CoKP [#129] by r2SCAN+rVV10 => formation energy from the elements -0.49 eV/atom
CsFeO2 [#46] by r2SCAN+U => formation energy from the elements -1.78 eV/atom